Computed values

compound  space group  theory  remark  result
C6H11Cl2N3O10  P-1  r²SCAN + spin-orbit coupling  -  valence-band spin splitting 0.00 meV; spin-splitting parameter α of the valence band 0.00 eV Å; spin-orbit-induced spin splitting in the conduction band 0.00 meV; conduction band spin splitting parameter α_c 0.00 eV Å
Y2MnCoGe2C  Cm  r2SCAN  -  average volume per atom 17 Å³/atom
Zr3BN  Cmcm  r2SCAN  -  real part of the dielectric constant at a wavelength of 633 nm 4.7; imaginary relative permittivity (2nk) at 633 nm 16
NiFe3Sb2(PO4)6  R3  r²SCAN+U  -  electron density-of-states effective mass 4.1 m_e; effective conduction band density of states (300 K) 2.1e+20 cm⁻³; splitting between the lowest CB and the next like-spin CB 1.56 eV; hole density-of-states effective mass 15 m_e; valence band effective density of states N_v at 300 K 1.4e+21 cm⁻³; splitting between the top valence band and the next same-spin band 0.03 eV
Y-Fe-Ga compound Y4FeGa  P-1  r2SCAN  -  shear modulus 19.0 GPa; elastic modulus 50.4 GPa; Poisson's ratio 0.32; ρ 5.06 g/cm^3; hydrostatic bulk modulus 47.2 GPa; universal elastic anisotropy (A_U) 1.4
Ca-Y-Pd compound CaYPd2  P4/mmm  r2SCAN  -  second-order elastic constant C11 120 GPa; second-order elastic constant C12 58.8 GPa; second-order elastic constant C13 57.1 GPa; second-order elastic constant C33 122 GPa; second-order elastic constant C44 29.0 GPa; second-order elastic constant C66 33.7 GPa
Sc-Rh-In-Ga compound Sc4RhInGa2  R-3m  r2SCAN  -  reflectivity (450 nm) 46 %; reflectivity (550 nm) 45 %; reflectivity (633 nm) 46 %; reflectivity (650 nm) 47 %
VSbF10  P-1  r²SCAN+rVV10  -  calculated minimum direct band gap with spin-orbit coupling 3.01 eV
In-Ga compound In3Ga2  P4/mbm  r2SCAN  -  real part of the dielectric constant at a wavelength of 633 nm -43; imaginary relative permittivity (2nk) at 633 nm 20
barium sulfide (Ba2S)  P4/nmm  r²SCAN+rVV10  metallic, and in good metals electrons carry most of the heat  ratio of bulk modulus to shear modulus 1.56; v_l 3.25 km/s; shear wave velocity 1.91 km/s; v_m 2.12 km/s; Debye characteristic temperature 180 K; minimum phonon thermal conductivity 0.32 W/mK
Y-Mg-Cu compound Y2MgCu2  C2/c  r2SCAN  -  absorption cross section per particle volume (C_abs/V) for a small sphere immersed in water, 400 to 700 nm 31 μm²/μm³; absorption cross section per particle volume (C_abs/V) for a small sphere immersed in water, 700 to 1350 nm 4.5 μm²/μm³
BaSrBiMgO6  F-43m  r2SCAN  -  absorption cross section per particle volume (C_abs/V) for a small sphere immersed in water, 400 to 700 nm 1.9 μm²/μm³; absorption cross section per particle volume (C_abs/V) for a small sphere immersed in water, 700 to 1350 nm 14 μm²/μm³